DFT results

With r2SCAN meta-GGA, we obtain for La3Rh6Sb2 [Im-3m] a main component V_zz of the EFG tensor at La of 17.6 ×10²¹ V/m², a η_Q(La) of 0.00, a La NQCC (absolute value) of 87.6 MHz, a highest ν_NQR(La) of 18.8 MHz, a main component V_zz of the EFG tensor at Rh of -5.18 ×10²¹ V/m² and a η_Q(Rh) of 0.36. Calculations on BaPt2Zn3 [C2/m] with r2SCAN meta-GGA yield an imaginary part of the interband dielectric function at 3 eV of 11 and an imaginary part of the interband dielectric function at 5 eV of 4.6. Calculations on PuAgSn [P6_3/mmc] with r2SCAN meta-GGA yield an average Bader charge of Pu of 1.10 e, an average Bader charge of Ag of -0.54 e and an average Bader charge of Sn of -0.56 e. With r2SCAN meta-GGA, we obtain for Fe2CoB2 [Immm] an elastic stiffness C44 of 84.7 GPa, an elastic stiffness C55 of 164 GPa and an elastic stiffness C66 of 184 GPa. Calculations on Ra2HfS4 [I4/mmm] with r2SCAN+rVV10 shifted to the HSE06 gap yield a computed offset of the absorption onset above the band gap of 0.14 eV, an optical absorption edge at 10 μm⁻¹ (direct transitions only) of 2.95 eV, a linear absorption coefficient (direct transitions, 589 nm) of 1.7 per μm and an ideal solar conversion efficiency of a 0.5 micron thick PV cell without phonon-assisted absorption of 18.5 %. With r2SCAN with spin–orbit coupling, we obtain for NiPt2 [I4/mmm] a magnetocrystalline anisotropy constant of -7.13 MJ/m³, a MAE of -1.9 meV per magnetic atom and a net spin magnetization of 0.49 T. With r2SCAN meta-GGA, we obtain for Mg4Pd3Zn [P4/mmm] an electronic density of states at the Fermi level N(E_F) of 0.31 per eV per atom. Calculations on Mg6Ir [Cmcm] with r2SCAN meta-GGA yield a ΔH_f of -0.19 eV per atom. Calculations on V5W4Mn [P4/mmm] with r2SCAN meta-GGA yield a mean-field ordering temperature of 2110 K, a Curie–Weiss temperature of -2890 K and an energy span of the magnon dispersion of 814 meV. With r2SCAN+rVV10, we obtain for RbAuPaTe3 [Cmcm] a main component V_zz of the EFG tensor at Rb of 0.59 ×10²¹ V/m², a η_Q(Rb) of 0.90, a Rb NQCC (absolute value) of 1.89 MHz and a highest ν_NQR(Rb) of 1.07 MHz. With HSE06 hybrid DFT, we obtain for BiCd2SbO6 [R3] a computed E_g^dir of 3.61 eV, a computed E_g^SOC of 3.04 eV and a computed direct gap E_g,dir with spin-orbit coupling included of 3.41 eV. Calculations on Ba3Pd4Ge2 [C2/m] with r2SCAN meta-GGA yield a ρλ figure of merit along the worst transport axis of 95.8 ×10⁻¹⁶ Ω m². Calculations on BaSr3Sb2O [I4mm] with r2SCAN+rVV10 yield a bulk modulus K of 42 GPa. Calculations on SrZnAl [Pnma] with r2SCAN meta-GGA yield an average volume per atom of 24.2 A^3/atom. Calculations on Bi6TaO12 [R-3] with r2SCAN meta-GGA yield an elastic stiffness C15 of -5.3 GPa. Calculations on the Mössbauer signal from 121Sb nuclei in TlZnSbCl6 [P312] with r2SCAN+rVV10 yield a Sb Mössbauer shift δ (w.r.t. InSb) of -10.86 mm/s, a quadrupolar coupling constant at the Sb nucleus of -0.35 mm/s, a main component V_zz of the EFG tensor at Sb of 0.79 ×10²¹ V/m² and a η_Q(Sb) of 0.00.